Computed values

crystal	symmetry	functional	volume [Å^3/atom]
CuSc2InS4	No. 63	r2SCAN	20.1